Simulation summary

PBEsol gives Ge(Sb) in C1b NiMnSb (12.5% Ge doping) a cell length a of 5.780 Å, an average of the 4 shortest interatomic distances from the doping site of 2.447 Å and a volumetric strain based on volume per atom of -2.015 %.